Computed values

compound, space group, system, functional, remark, result, lab value
Ag, Fm-3m, "(001) surface, 8.0 Å film", LDA, -, E_vac − E_F 4.65 eV, "work function = 4.64 eV (fcc, single crystal, (001) face)"
h-BN-type MgO, -, "neutral Mg self-interstitial, 32-site supercell, μ_O at the O-rich limit", PBEsol+D3(BJ), doubtful: it includes the strain energy of another functional's geometry, formation enthalpy 10.60 eV, -
ordered Ga0.8Al0.2N, "I-4, tetragonal", "Se-on-N substitution (next to 4 Ga), 1 out of 15", PBE+D3(BJ), doubtful: it includes the strain energy of another functional's geometry, substitutional energy 2.80 eV, -
ordered Si1.5Ge0.5C, "C2221, orthorhombic", -, PBE, -, directionally averaged hole effective mass (harmonic mean) 0.390 mₑ, -